First-principles data

GaAl4P5 (I-4m2), on the lattice of GaAl4As5
functional: DFT (r2SCAN)
calculated energy band gap: 2.1 eV